First-principles data

crystal	space group	functional	modulus of elasticity in shear [GPa]	elastic modulus (E) [GPa]
TaZr3Si2	Fmm2	r2SCAN meta-GGA	110	266
Cu2Sr3O5	Immm	r2SCAN meta-GGA	65	163
Al2ZnGeN4	I-42m	r2SCAN+rVV10	116	293
In2Eu2Ca2N	I41/amd	r2SCAN meta-GGA	32	78